Computed values

Crystal & Symmetry & Method & Remark & E_form [eV atom⁻¹] \\
\hline
ZrSnCl6 & P-31m & PET-OMat-S (machine-learned potential) & doubtful: it includes the strain energy of another functional's geometry & -1.68 \\
InGaAl2O6 & R3 & RPBE & doubtful: it includes the strain energy of another functional's geometry & -2.13 \\
ordered Cd0.25Hg0.75S0.5Te0.5 & Cmm2, #35 & DFT-PBEsol & - & -0.20 \\
ordered In0.5Ga0.25Al0.25N & Aem2, #39 & DFT (LDA) & doubtful: it includes the strain energy of another functional's geometry & -0.85 \\
Li2TaPO6 & R-3 & SevenNet-0 (machine-learned potential) & - & -2.33 \\
Nb3HfO8 & C222, #21 & WC & - & -2.89 \\
Ru3Co6Ag5 & P3m1, #156 & SevenNet-0 (machine-learned potential) & - & 0.25 \\
AlGe2TaO6 & Fm-3m, #225 & MACE-MPA-0 (machine-learned potential) & - & -2.08 \\